Simulation summary

RPBE//r2SCAN+rVV10 predicts that the reaction O-SiHMe(OEt)* + H2O → O-SiHMe(OH)* + EtOH (co-reactant's ligand exchange; following O-H* + SiHMe(OEt)2 → O-SiHMe(OEt)* + EtOH; the grafted Si is bonded to one O of the surface) on amorphous SiO2 surface bearing 4.1 OH groups per nm² (1.45 nm² slab cell) (remark: r2SCAN+rVV10 missed its lab check on barriers; one patch of a glass that a learned potential made) has a ΔE‡ (from the adsorbed state) of 1.26 eV, an ETS − E(separated reactants) of 1.06 eV and an Eb,rev referenced to the adsorbed products of 1.02 eV.

HSE06-D3(BJ)//r2SCAN+rVV10 predicts that the reaction Ru(chd)(CO)3 → Ru(chd)(CO)2* + CO (neutral ligand's displacement; chd = 1,3-cyclohexadiene) on β-Si3N4(0001) surface with 6.0 NH2/nm² and 6.0 NH/nm² (1.50 nm² slab cell) (remark: not checked against measurements; a lower path may exist) has a ΔE‡ (from the adsorbed state) of 1.58 eV, an ETS − E(separated reactants) of 0.94 eV, an Eb,rev referenced to the adsorbed products of 0.67 eV and an effective energy barrier including the desorption step (largest climb from any state to any later state) of 1.58 eV.

HSE06-D3(BJ)//r2SCAN+rVV10 predicts that the reaction Si2H6(g) → Si2H5* + H* (dissociative adsorption) at the two atoms of one dimer (bare Si and bare Si) on clean silicon (001) 2×1 surface with one germanium atom in the nearest like top-layer site not bonded to the site (2.36 nm² slab cell) (remark: r2SCAN+rVV10 missed its lab check on barriers) has a ΔE‡ (from the adsorbed state) of 0.25 eV, an ETS − E(separated reactants) of -0.58 eV, a reverse activation energy of 2.08 eV and an energetic span of the reaction path (largest rise from any state to a later one) of 0.25 eV.

ωB97M-V//r2SCAN+rVV10 with a CCSD(T) cluster correction gives the etch step (*Si)2(*SiH)SiH + H2O(g) + H2O(g) → (*Si)2(*SiH)Si(OH) + H2(g) + H2O(g) (H2O replacing H, with a second H2O as the proton's relay) on Si(100)-(2×1), with one H on each dimer atom (1.18 nm² cell) (remark: r2SCAN+rVV10 missed its lab check on barriers) a barrier height measured from the adsorbed state of 1.66 eV, an ETS − E_separated reactants of 1.01 eV, a reverse barrier height referenced to the adsorbed products of 2.03 eV and an overall activation barrier including product desorption (maximum energy increase from any state to a subsequent one) of 1.66 eV.

RPBE//r2SCAN+rVV10 gives the ligand transfer F* + SiHCl(CH3)2 → Cl* + SiHF(CH3)2, which hands Cl to a top Hf atom (originally bonded to 6 F) on a-HfF4 (lateral cell area of 1.39 nm²) (remark: r2SCAN+rVV10 missed its lab check on barriers; one site of one small amorphous model) a barrier height measured from the adsorbed state of 0.58 eV, an ETS − E_separated reactants of 0.75 eV, a reverse barrier height referenced to the adsorbed products of 0.51 eV and an overall activation barrier including product desorption (maximum energy increase from any state to a subsequent one) of 0.75 eV.

RPBE//r2SCAN+rVV10 predicts that the etch step *TiF2 + *O + HF(g) + HF(g) → *TiF2-F + *O-H + HF(g) (HF splitting its H-F bond over TiF2 and O, with a second HF as the proton's relay) on fluorinated anatase TiO2(101), with 5.2 terminal F and 5.2 bridging F per nm² (periodic slab with a lateral area of 1.16 nm²) (remark: not checked against measurements) has a barrier height ΔE‡ above the adsorbed pre-reaction complex of 1.76 eV, an energy of the transition state with respect to the infinitely separated reactants of 1.66 eV and a reverse activation barrier with respect to the adsorbed final state of 0.58 eV.

ωB97M-V//r2SCAN+rVV10 with a CCSD(T) cluster correction gives the reaction SiH4(g) + H* → SiH3* + H2(g) (exchange with a surface group; the molecule's Si atom gives one of its own H atoms to the leaving group, and takes the surface's) at a surface Ge atom on Ge(001)-2x1:H (2.56 nm² slab cell) (remark: not checked against measurements) a ΔE‡ (from the adsorbed state) of 2.63 eV, an ETS − E(separated reactants) of 2.36 eV, an Eb,rev referenced to the adsorbed products of 2.68 eV and an effective energy barrier including the desorption step (largest climb from any state to any later state) of 2.63 eV.

r2SCAN+rVV10 gives the ligand transfer F* + AlCl3 → Cl* + AlFCl2, which hands Cl to a top Hf atom (originally bonded to 5 F and 3 O) on fluorinated (-111) surface of monoclinic HfO2 with 18.3 F atoms per nm² (lateral cell area of 1.31 nm²) (remark: this method missed its lab check on barriers; no saddle was found; other bonds change too; the starting site has a lower form; the surface is metastable, as it has a lower form) a barrier height measured from the adsorbed state of 1.64 eV.

ωB97M-V//r2SCAN+rVV10 gives the ligand transfer F* + AlCl3 → Cl* + AlFCl2, which hands Cl to a top Zn atom (originally bonded to 4 F and 1 O) on fluorinated (10-10) facet of wurtzite-phase ZnO carrying 11.9 F per square nanometre (lateral cell area of 1.34 nm²) (remark: r2SCAN+rVV10 missed its lab check on barriers; a higher saddle may lie on the way; a lower path may exist; other bonds change too; the surface is metastable, as it has a lower form) an activation barrier from an intermediate of 0.59 eV, an ETS − E_separated reactants of -1.94 eV, a reverse barrier from an intermediate of 1.60 eV and an overall activation barrier including product desorption (maximum energy increase from any state to a subsequent one) of 2.79 eV.

RPBE//r2SCAN+rVV10 predicts that the reaction O-Zr(NEtMe)3* + H2O → O-Zr(NEtMe)2(OH)* + HNEtMe (co-reactant's ligand exchange; following O-H* + Zr(NEtMe)4 → O-Zr(NEtMe)3* + HNEtMe; the grafted Zr is bonded to two O of the surface) on hydroxylated (-111) surface of monoclinic ZrO2, bearing 4.5 bridging OH groups per square nanometre (1.33 nm² slab cell) (remark: r2SCAN+rVV10 missed its lab check on barriers; the barrier may be largely the molecule's release from another site) has a ΔE‡ (from the adsorbed state) of 0.66 eV, an ETS − E(separated reactants) of 0.23 eV and an Eb,rev referenced to the adsorbed products of 0.69 eV.

RPBE//r2SCAN+rVV10 predicts that the reaction aniline → C6H6N* + H* (by C-H scission) on Ru(0001) at full monolayer H* coverage on fcc sites (lateral cell area: 1.01 nm²) (remark: r2SCAN+rVV10 missed its lab check on barriers) has a barrier height measured from the adsorbed state of 2.09 eV and an energy of the transition state with respect to the separated reactants of 2.48 eV.

rev-vdW-DF2//r2SCAN+rVV10 predicts that the reaction Bi (adatom) + Ge (top layer) → Bi (top layer) + Ge (adatom) (an adatom's exchange into the top layer) on clean Ge-terminated Si(001)-(2×1) (2.36 nm² slab cell) (remark: not checked against measurements) has an activation energy of 0.73 eV and a reverse activation energy of 1.03 eV.